DFT results

K2Cr4O13 (P21/c, No. 14) | HSE06 | theoretical E_gap 3.31 eV
Mg2Pt5 (Ibam, No. 72) | r²SCAN | ΔE_f -0.50 eV atom⁻¹
SmGaO3 (R-3c) | HSE06 (remark: 4f levels left out) | theoretical E_gap 5.84 eV
RbCa5Nb6O19 (Pmc21) | r²SCAN | average surface energy of the equilibrium crystal shape 0.54 J/m^2 | area fraction of the dominant facet family in the Wulff shape 69 % | ECS flatness 4.35 | elongation of the equilibrium crystal shape 1.02 | equilibrium morphology sphericity 0.65 | 5 nm particle formation energy -2.987 eV atom⁻¹
GdBi31O16Se32 (P1, No. 1) | r2SCAN+rVV10 | V/N 24.2 Å3/atom
Ni6RuZn (I41/amd, No. 141) | r²SCAN | bulk modulus 218 GPa
fluoroperovskite CsCaF3 | r²SCAN | theoretical E_gap 8.05 eV
A15 Mo3Ge (Pm-3n, No. 223), (100) facet, slab: large | RPBE | H adsorption energy (RPBE) -0.72 eV | N adsorption energy (RPBE) -1.10 eV | RPBE adsorption energy of H relative to that of N 0.38 eV